DFT results

Crystal	System	Theory	Remark	Result
the hcp Ru(0001) / D513 Cu2Al3(11-20) junction	listed from the bottom up, matched at 11:2 surface cells, strained by up to 2%, each crystal's close-packed rows turned from the last one's by 1°	DFT-r2SCAN	an idealized interface	interplanar distance across the Ru/Cu2Al3 interface (Ru lower, Cu2Al3 upper) 2.14 angstrom; shortest Ru-Al distance between the lower Ru and the upper Cu2Al3 2.47 angstrom; shortest Ru-Cu distance between the lower Ru and the upper Cu2Al3 2.57 angstrom
bcc-Nb(110)/fcc-Ir(111) heterostructure	lower crystal first, 5:6 ratio of surface cells, max. strain 0.6%, 19° between close-packed directions of adjacent crystals	DFT-r2SCAN	an idealized interface	vertical distance between the facing atomic planes of Nb below and Ir above 2.31 angstrom; shortest Nb–Ir distance across the interface between the lower Nb and upper Ir slabs 2.51 angstrom
bcc Mo(110) / 1 atomic plane of rock-salt TiN(001) / bcc Mo(110) junction	bottom/middle/top, surface cell ratio 7:5:7, ε_max = 2.6%, in-plane rotation of close-packed rows between adjacent crystals 9° (lower interface), 9° (upper interface)	DFT-r2SCAN	an idealized interface; a layer is distorted or partly rebuilt	TiN/upper Mo interfacial interlayer spacing 2.38 angstrom; shortest N-Mo distance across the top TiN/Mo interface 2.08 angstrom; shortest Ti-Mo distance across the top TiN/Mo interface 2.64 angstrom
bcc Ta(110) / C11b MoSi2(110) junction	lower crystal first, 7:3 ratio of surface cells, max. strain 1.6%, 6° between close-packed directions of adjacent crystals	DFT-r2SCAN	an idealized interface	interplanar distance across the Ta/MoSi2 interface (Ta lower, MoSi2 upper) 2.32 angstrom; shortest Ta-Si distance between the lower Ta and the upper MoSi2 2.63 angstrom; shortest Ta-Mo distance between the lower Ta and the upper MoSi2 2.73 angstrom
CsCl-type NiAl(110) / 4 atomic planes of bcc Mo(110) / CsCl-type NiAl(110) junction	bottom/middle/top, surface cell ratio 4:6:4, ε_max = 2.5%, in-plane rotation of close-packed rows between adjacent crystals 16° (lower interface), 16° (upper interface)	DFT-r2SCAN	an idealized interface	interlayer spacing (between the Mo and the upper NiAl) 2.29 Å; Mo–Al distance of closest approach between the Mo interlayer and the NiAl on top 2.69 angstrom; Mo–Ni distance of closest approach between the Mo interlayer and the NiAl on top 2.59 angstrom
the bcc Mo(110) / C2/m Al8Mo3(010) junction	listed from the bottom up, matched at 26:2 surface cells, strained by up to 1.5%, each crystal's close-packed rows turned from the last one's by 16°	DFT-r2SCAN	an idealized interface	interplanar distance across the Mo/Al8Mo3 interface (Mo lower, Al8Mo3 upper) 2.28 angstrom; shortest Mo-Al distance between the lower Mo and the upper Al8Mo3 2.53 angstrom; shortest Mo-Mo distance (between the lower Mo and the upper Al8Mo3) 2.52 Å
L12 Al3Sc(111) / 1 atomic plane of rock-salt TiN(001) / L12 Al3Sc(111) junction	in bottom-up order, commensurate supercell of 3:10:3 surface cells, at most 2.3% strain, no twist between close-packed rows, electrodes mutually aligned	DFT-r2SCAN	an idealized interface	Al3Sc/TiN interfacial spacing (Al3Sc underneath) 2.58 angstrom; d_min(Al-N) between the bottom Al3Sc and the TiN 2.01 angstrom; d_min(Al-Ti) between the bottom Al3Sc and the TiN 2.71 angstrom; d_min(Sc-N) between the bottom Al3Sc and the TiN 2.20 angstrom; d_min(Sc-Ti) between the bottom Al3Sc and the TiN 3.12 angstrom
junction with 4 atomic layers of NaCl-type TaC(001) between two hcp Ru(0001) electrodes	bottom/middle/top, surface cell ratio 5:3:5, ε_max = 2.5%, in-plane rotation of close-packed rows between adjacent crystals 14° (lower interface), 14° (upper interface)	DFT-r2SCAN	an idealized interface; a lower structure may exist	TaC/upper Ru interfacial interlayer spacing 2.22 angstrom; shortest C-Ru distance across the top TaC/Ru interface 2.12 angstrom; shortest Ta-Ru distance across the top TaC/Ru interface 2.54 angstrom
all-bcc Mo(110)/Ta(110)/Mo(110) junction with 4 atomic layers of Ta	bottom-up layer order, up to 3.1% applied strain, close-packed rows parallel	DFT-r2SCAN	an idealized interface	vertical distance between the facing atomic planes of Ta and the Mo below it 2.27 angstrom; d_min(Mo–Ta) between the lower Mo and the Ta 2.77 angstrom
Os(0001) (A3)/Cu(111) (A1) heterojunction	lower crystal first, 13:16 ratio of surface cells, max. strain 1.2%, 14° between close-packed directions of adjacent crystals	DFT-r2SCAN	an idealized interface	vertical distance between the facing atomic planes of Os below and Cu above 2.28 angstrom; shortest Os–Cu distance across the interface between the lower Os and upper Cu slabs 2.48 angstrom
fcc Rh(111) / L12 Al3Sc(111) junction	lower crystal first, 13:3 ratio of surface cells, max. strain 1.7%, 16° between close-packed directions of adjacent crystals	DFT-r2SCAN	an idealized interface	interplanar distance across the Rh/Al3Sc interface (Rh lower, Al3Sc upper) 2.10 angstrom; shortest Rh-Al distance between the lower Rh and the upper Al3Sc 2.34 angstrom; shortest Rh-Sc distance between the lower Rh and the upper Al3Sc 2.39 angstrom
hcp Ru(0001) / Zr-terminated CuAl2-type Zr2Si(110) junction	lower crystal first, 4:1 ratio of surface cells, max. strain 1%, 27° between close-packed directions of adjacent crystals	DFT-r2SCAN	an idealized interface	interplanar distance across the Ru/Zr2Si interface (Ru lower, Zr2Si upper) 0.40 angstrom; shortest Ru-Si distance between the lower Ru and the upper Zr2Si 2.38 angstrom; shortest Ru-Zr distance between the lower Ru and the upper Zr2Si 2.83 angstrom
bcc W(110) / 3 atomic planes of N-terminated rock-salt TiN(111) / fcc Cu(111) junction	bottom/middle/top, surface cell ratio 10:9:12, ε_max = 2.2%, in-plane rotation of close-packed rows between adjacent crystals 0° (lower interface), 29° (upper interface)	DFT-r2SCAN	an idealized interface	interlayer gap between the lower W and the TiN 1.28 angstrom; nearest-neighbour W–N spacing (minimum) between the underlying W and the TiN 2.06 angstrom; nearest-neighbour W–Ti spacing (minimum) between the underlying W and the TiN 2.95 angstrom
the MnP-type NiSi(010) / 4 atomic planes of bcc Ta(110) / MnP-type NiSi(010) junction	listed from the bottom up, matched at 3:11:3 surface cells, strained by up to 1.1%, each crystal's close-packed rows turned from the last one's by 7° then 7°	DFT-r2SCAN	an idealized interface; a lower structure may exist	interlayer spacing (between the lower NiSi and the Ta) 2.12 Å; shortest Si-Ta nearest-neighbor distance between the bottom NiSi and the Ta film 2.52 angstrom; shortest Ni-Ta nearest-neighbor distance between the bottom NiSi and the Ta film 2.55 angstrom
Ru(0001)/RhAl(110) junction between hcp Ru and CsCl-type RhAl	stacking listed from the bottom, 15:8 coincidence supercell, up to 1.9% strain, close-packed rows aligned	DFT-r2SCAN	an idealized interface	interplanar distance across the Ru/RhAl interface (Ru lower, RhAl upper) 2.28 angstrom; shortest Ru-Al distance between the lower Ru and the upper RhAl 2.58 angstrom; shortest Ru-Rh distance between the lower Ru and the upper RhAl 2.67 angstrom
L12 Al3Sc(111) / C11b WSi2(110) junction	lower crystal first, 4:7 ratio of surface cells, max. strain 2%, 10° between close-packed directions of adjacent crystals	DFT-r2SCAN	an idealized interface	interlayer spacing (between the lower Al3Sc and the upper WSi2) 2.38 Å; distance of closest approach between Al atoms of Al3Sc and Si atoms of the WSi2 on top of it 2.49 angstrom; distance of closest approach between Al atoms of Al3Sc and W atoms of the WSi2 on top of it 2.63 angstrom; distance of closest approach between Sc atoms of Al3Sc and Si atoms of the WSi2 on top of it 2.60 angstrom; distance of closest approach between Sc atoms of Al3Sc and W atoms of the WSi2 on top of it 2.86 angstrom
fcc Cu(111) / Mo-terminated A15 Mo3Al(001) junction	stacking listed from the bottom, 18:4 coincidence supercell, up to 2.2% strain, close-packed rows aligned	DFT-r2SCAN	an idealized interface	interplanar distance across the Cu/Mo3Al interface (Cu lower, Mo3Al upper) 0.86 angstrom; shortest Cu-Al distance between the lower Cu and the upper Mo3Al 2.43 angstrom; shortest Cu-Mo distance between the lower Cu and the upper Mo3Al 2.57 angstrom
hcp Ru(0001) / D022 Al3Ti(112) junction	lower crystal first, 13:3 ratio of surface cells, max. strain 2%, 21° between close-packed directions of adjacent crystals	DFT-r2SCAN	an idealized interface	interplanar distance across the Ru/Al3Ti interface (Ru lower, Al3Ti upper) 2.19 angstrom; shortest Ru-Al distance between the lower Ru and the upper Al3Ti 2.44 angstrom; shortest Ru-Ti distance between the lower Ru and the upper Al3Ti 2.34 angstrom
interface between NaCl-type TiN(001) and fcc Cu(111)	lower crystal first, 3:5 ratio of surface cells, max. strain 1.7%, 14° between close-packed directions of adjacent crystals	DFT-r2SCAN	an idealized interface	interlayer spacing (between the lower TiN and the upper Cu) 2.40 Å; shortest N–Cu distance across the interface between the lower TiN and upper Cu slabs 2.14 angstrom; shortest Ti–Cu distance across the interface between the lower TiN and upper Cu slabs 2.63 angstrom
fcc Rh(111) / Mo-terminated A15 Mo3Al(001) junction	lower crystal first, 15:4 ratio of surface cells, max. strain 2.1%, 14° between close-packed directions of adjacent crystals	DFT-r2SCAN	an idealized interface	interplanar distance across the Rh/Mo3Al interface (Rh lower, Mo3Al upper) 0.14 angstrom; shortest Rh-Al distance between the lower Rh and the upper Mo3Al 2.36 angstrom; shortest Rh-Mo distance between the lower Rh and the upper Mo3Al 2.48 angstrom
fcc/C40 interface with Cu(111) ∥ NbSi2(0001)	lower crystal first, 4:1 ratio of surface cells, max. strain 2.7%, 28° between close-packed directions of adjacent crystals	DFT-r2SCAN	an idealized interface	interplanar distance across the Cu/NbSi2 interface (Cu lower, NbSi2 upper) 2.11 angstrom; shortest Cu-Si distance between the lower Cu and the upper NbSi2 2.39 angstrom; shortest Cu-Nb distance between the lower Cu and the upper NbSi2 2.51 angstrom
fcc rhodium (111) junction with a 7-atomic-plane hcp ruthenium (0001) liner	listed from the bottom up, strained by up to 0.4%, close-packed rows parallel, the two leads twinned	DFT-r2SCAN	an idealized interface	vertical distance between the facing atomic planes of Ru and the Rh below it 2.16 angstrom; d_min(Rh–Ru) between the lower Rh and the Ru 2.66 angstrom
MnP-type PtSi(010) / 4 atomic planes of hcp Ru(0001) / MnP-type PtSi(010) junction	bottom/middle/top, surface cell ratio 3:16:3, ε_max = 3.1%, in-plane rotation of close-packed rows between adjacent crystals 8° (lower interface), 8° (upper interface)	DFT-r2SCAN	an idealized interface; a lower structure may exist	interlayer spacing (between the Ru and the upper PtSi) 2.15 Å; Ru–Si distance of closest approach between the Ru interlayer and the PtSi on top 2.36 angstrom; Ru–Pt distance of closest approach between the Ru interlayer and the PtSi on top 2.63 angstrom
MnP-type NiSi(010) / 7 atomic planes of N-terminated rock-salt TiN(111) / bcc W(110) junction	listed bottom to top, 4:15:16 surface-cell match, strain ≤ 4.1%, close-packed rows parallel	DFT-r2SCAN	an idealized interface; a lower structure may exist	NiSi/TiN interfacial spacing (NiSi underneath) 1.71 angstrom; d_min(Si-N) between the bottom NiSi and the TiN 1.73 angstrom; d_min(Si-Ti) between the bottom NiSi and the TiN 2.97 angstrom; d_min(Ni-N) between the bottom NiSi and the TiN 1.83 angstrom; d_min(Ni-Ti) between the bottom NiSi and the TiN 2.62 angstrom
fcc-Ir(111)/bcc-Ta(110) (4 ML)/fcc-Ir(111) junction	bottom-up layer order, 6:5:6 surface meshes in the common cell, largest strain 0.9%, in-plane misorientation of close-packed rows 19° between layers 1 and 2 and 19° between layers 2 and 3, twinned electrodes	DFT-r2SCAN	an idealized interface	vertical distance between the facing atomic planes of Ta and the Ir below it 2.30 angstrom; d_min(Ir–Ta) between the lower Ir and the Ta 2.51 angstrom
the bcc Mo(110) / 9 atomic planes of O-terminated monoclinic MoO2(010) / bcc W(110) junction	listed from the bottom up, matched at 12:3:12 surface cells, strained by up to 3.8%, each crystal's close-packed rows turned from the last one's by 12° then 12°	DFT-r2SCAN	an idealized interface; a layer is distorted or partly rebuilt; a lower structure may exist	MoO2/upper W interfacial interlayer spacing 1.30 angstrom; shortest O-W distance across the top MoO2/W interface 2.01 angstrom; shortest Mo-W distance across the top MoO2/W interface 2.62 angstrom
the fcc Ir(111) / C49 ZrSi2(001) junction	listed from the bottom up, matched at 17:4 surface cells, strained by up to 1.6%, each crystal's close-packed rows turned from the last one's by 11°	DFT-r2SCAN	an idealized interface	interplanar distance across the Ir/ZrSi2 interface (Ir lower, ZrSi2 upper) 1.85 angstrom; shortest Ir-Si distance between the lower Ir and the upper ZrSi2 2.26 angstrom; shortest Ir-Zr distance between the lower Ir and the upper ZrSi2 2.60 angstrom
bcc Mo(110)/hcp Ti(0001) (7 ML)/bcc Mo(110) junction	listed bottom to top, 15:14:15 surface-cell match, strain ≤ 0.9%, close-packed rows parallel	DFT-r2SCAN	an idealized interface	vertical distance between the facing atomic planes of Ti and the Mo below it 2.27 angstrom; d_min(Mo–Ti) between the lower Mo and the Ti 2.65 angstrom
the C11b MoSi2(110) / CsCl-type RhAl(110) junction	listed from the bottom up, matched at 8:11 surface cells, strained by up to 2.2%, each crystal's close-packed rows turned from the last one's by 13°	DFT-r2SCAN	an idealized interface	interlayer spacing (between the lower MoSi2 and the upper RhAl) 2.32 Å; distance of closest approach between Si atoms of MoSi2 and Al atoms of the RhAl on top of it 2.55 angstrom; distance of closest approach between Si atoms of MoSi2 and Rh atoms of the RhAl on top of it 2.40 angstrom; distance of closest approach between Mo atoms of MoSi2 and Al atoms of the RhAl on top of it 2.54 angstrom; distance of closest approach between Mo atoms of MoSi2 and Rh atoms of the RhAl on top of it 2.51 angstrom
bcc Mo(110) / 3 atomic planes of Ta-terminated rock-salt TaN(111) / bcc W(110) junction	bottom/middle/top, surface cell ratio 6:5:6, ε_max = 1.1%, in-plane rotation of close-packed rows between adjacent crystals 19° (lower interface), 19° (upper interface)	DFT-r2SCAN	an idealized interface	TaN/upper W interfacial interlayer spacing 2.41 angstrom; shortest N-W distance across the top TaN/W interface 3.69 angstrom; shortest Ta-W distance across the top TaN/W interface 2.64 angstrom
the hcp Ru(0001) / one sheet of graphene / fcc Rh(111) junction	listed from the bottom up, matched at 13:16:13 surface cells, strained by up to 0.8%, each crystal's close-packed rows turned from the last one's by 14° then 14°, taking the sheet's zigzag rows	r2SCAN+rVV10	an idealized interface; a layer is distorted or partly rebuilt	interlayer spacing (between the graphene and the upper Rh) 2.51 Å; shortest C-Rh distance (between the graphene and the upper Rh) 2.15 Å
fcc Cu(111) / 4 atomic planes of Mo2N (fcc metal with ordered N in half of its octahedral holes)(001) / fcc Cu(111) junction	bottom-up layer order, 10:3:10 surface meshes in the common cell, largest strain 2%, in-plane misorientation of close-packed rows 14° between layers 1 and 2 and 14° between layers 2 and 3, twinned electrodes	DFT-r2SCAN	an idealized interface	interlayer gap between the lower Cu and the Mo2N 2.33 angstrom; nearest-neighbour Cu–N spacing (minimum) between the underlying Cu and the Mo2N 2.20 angstrom; nearest-neighbour Cu–Mo spacing (minimum) between the underlying Cu and the Mo2N 2.59 angstrom